First-principles data

HfZrPdZn in P4mm was studied in DFT-PBEsol (remark: without LO-TO splitting), where its highest phonon wavenumber at q = 0 (without LO–TO splitting) equals 183 cm-1.
Hf₂ZrN in Cmmm (+2.4% strain applied along the [010] axis) was studied in DFT-r2SCAN (remark: without LO-TO splitting), where its highest phonon wavenumber at q = 0 (without LO–TO splitting) equals 609 cm-1.